With r2SCAN, we obtain for Sr2Ni3Si2 in Pmma a mass per unit volume of 5.09 g/cm³, a formation energy ΔEcp relative to the most competing phases of 63 meV per atom, a cohesion energy of 4.30 eV per atom and a N(EF) of 0.62 per eV per atom.
With r2SCAN, we obtain for Mo in Im-3m a mass per unit volume of 10.19 g/cm³, a formation energy ΔEcp relative to the most competing phases of 2 meV per atom, a cohesion energy of 5.63 eV per atom and a N(EF) of 0.55 per eV per atom. In the lab, Mo (Im-3m) shows a density of 10.22 g/cm³ (bcc, 293 K) and a cohesive energy of 6.83 eV per atom (sublimation energy).
With r2SCAN, we obtain for Ga2SbAs in I-42d a mass per unit volume of 5.44 g/cm³, a formation energy ΔEcp relative to the most competing phases of 17 meV per atom and a cohesion energy of 3.10 eV per atom.
With r2SCAN, we obtain for Ni2PdP in I-4 a mass per unit volume of 8.97 g/cm³, a formation energy ΔEcp relative to the most competing phases of 46 meV per atom, a cohesion energy of 4.64 eV per atom and a N(EF) of 0.44 per eV per atom.
Calculations on Pt3Te2 in R32 with r2SCAN+rVV10 yield a mass per unit volume of 13.33 g/cm³, a formation energy ΔEcp relative to the most competing phases of 49 meV per atom, a cohesion energy of 4.92 eV per atom and a N(EF) of 0.30 per eV per atom.
Calculations on RbSrCl3 in R-3 with r2SCAN+rVV10 yield a mass per unit volume of 2.63 g/cm³, a formation energy ΔEcp relative to the most competing phases of 61 meV per atom and a cohesion energy of 3.97 eV per atom.
Calculations on HfSe2S in P21/m with optB86b-vdW yield a mass per unit volume of 6.92 g/cm³ and a formation energy ΔEcp relative to the most competing phases of -10 meV per atom.
With r2SCAN, we obtain for Sr2BeN2 in I4/mmm a mass per unit volume of 4.09 g/cm³, a formation energy ΔEcp relative to the most competing phases of -32 meV per atom and a cohesion energy of 4.38 eV per atom.
With r2SCAN, we obtain for ScOs2Si2 in I4/mmm a mass per unit volume of 10.08 g/cm³, a formation energy ΔEcp relative to the most competing phases of 48 meV per atom, a cohesion energy of 6.55 eV per atom and a N(EF) of 0.58 per eV per atom.
With r2SCAN, we obtain for LiAu3In in Cm a mass per unit volume of 13.60 g/cm³, a formation energy ΔEcp relative to the most competing phases of 9 meV per atom, a cohesion energy of 3.22 eV per atom and a N(EF) of 0.25 per eV per atom.
With r2SCAN+rVV10, we obtain for half-Heusler ScPdSb a mass per unit volume of 7.19 g/cm³ and a cohesion energy of 4.96 eV per atom.
With r2SCAN, we obtain for Hf2MnSi2 in P4/mbm a mass per unit volume of 9.51 g/cm³, a formation energy ΔEcp relative to the most competing phases of 53 meV per atom, a cohesion energy of 5.78 eV per atom and a N(EF) of 0.42 per eV per atom.